Computed values

| Crystal | Case | Functional | Remark | s-orbital spin population in the atom's PAW sphere [electrons] | Atomic p spin population (PAW sphere) [electrons] |
|---|---|---|---|---|---|
| amorphous-phase InGaZnO4 | O atom (neighbours Ga at 1.95 Å (which has 5 O), Zn at 2.01 Å (5 O), Zn at 2.06 Å (3 O), Zn at 2.07 Å (4 O), In at 2.42 Å (6 O); 2.46 Å from the defect) at an O vacancy holding two H (charge +1; as two H on metals; the missing O was bonded to 1 Ga and 3 Zn; nearest metals Zn at 1.8 Å, Zn at 1.9 Å, Zn at 2.6 Å, Ga at 3.1 Å and In at 3.4 Å) | DFT-r2SCAN | a learned potential made the glass; the structure isn't a minimum in HSE06; this form is never the stable one in HSE06 | 0.004 | 0.107 |